Computed values

[WC] CaPb2Sn (P4/mmm, #123), strontium substituting for calcium, 12.5% Sr-doped (remark: doubtful): density of states N(E) averaged over approximately EF ± 0.4 eV = 0.414 states/eV per atom
[optB88-vdW] CaPd2As2 (I4/mmm), neutral As-on-Ca antisite, 25-atom cell: density of states N(E) averaged over approximately EF ± 0.4 eV = 0.437 states/eV per atom
[DFT (PBE)] C2Mo3P (R32, #155), selenium substituting for carbon, 1 out of 8: density of states N(E) averaged over approximately EF ± 0.4 eV = 0.381 states/eV per atom
[DFT (PBE)] B2 nickel monoaluminide (Pm-3m, #221), germanium substituting for aluminum, 1 out of 16: density of states N(E) averaged over approximately EF ± 0.4 eV = 0.405 states/eV per atom
[r2SCAN meta-GGA] C3MoW2 (R32, #155): density of states N(E) averaged over approximately EF ± 0.4 eV = 0.161 states/eV per atom
[DFT (PBEsol)] CaZn2Sb2 (P-3m1), As substituting for Sb, 1 in 12: density of states N(E) averaged over approximately EF ± 0.4 eV = 0.066 states/eV per atom
[RPBE] HfNbZr2Ti2N6 (Amm2): density of states N(E) averaged over approximately EF ± 0.4 eV = 0.417 states/eV per atom, mixing enthalpy with respect to I4mm HfZrTiN3 and I4mm NbZrTiN3 = 4.068 meV/atom
[DFT-LDA] ScTaB4 (Pmmm): density of states N(E) averaged over approximately EF ± 0.4 eV = 0.117 states/eV per atom
[DFT (PBEsol)] WP (tungsten monophosphide) (I41md, #109), sulfur substituting for phosphorus, 1 out of 18: density of states N(E) averaged over approximately EF ± 0.4 eV = 0.511 states/eV per atom
[PW91] C15 CaPt2 (Fd-3m, #227): density of states N(E) averaged over approximately EF ± 0.4 eV = 0.580 states/eV per atom
[DFT (PBE)] AuCu2AsSeS3 (Cm): density of states N(E) averaged over approximately EF ± 0.4 eV = 0.511 states/eV per atom, mixing enthalpy with respect to P-42m AuCu2AsS4 and P-42m AuCu2AsSe4 = 1.778 meV/atom
[r2SCAN+rVV10] Co4NbTi (F-43m, #216): density of states N(E) averaged over approximately EF ± 0.4 eV = 1.186 states/eV per atom, spin polarization near the Fermi level = 4.64 %, largest local magnetic moment (spin contribution) = 1.488 μB
[DFT (PBE)] L10 CuNi, molybdenum substituting for copper, 1 out of 16 (remark: doubtful): density of states N(E) averaged over approximately EF ± 0.4 eV = 0.960 states/eV per atom
[DFT (PBE)] WSiC2 (P3m1), neutral Si-on-W antisite (site 2 of 3), 48-atom cell: density of states N(E) averaged over approximately EF ± 0.4 eV = 0.360 states/eV per atom
[DFT (PBEsol)] AlGaSc2 (Cmmm, #65): density of states N(E) averaged over approximately EF ± 0.4 eV = 0.669 states/eV per atom
[r2SCAN meta-GGA] O6ReW (P4/mmm, #123): density of states N(E) averaged over approximately EF ± 0.4 eV = 0.165 states/eV per atom